Computed values

[GGA-PBEsol] Ba8 Ga2 Zn1 [C2/m, monoclinic]: elastic Debye temperature θD = 133.6 K
[HSE] Nb5 Ta7 [Cmmm, orthorhombic], Zr_Nb (site 3 of 3), 1 in 10: energy of substitution = 0.54 eV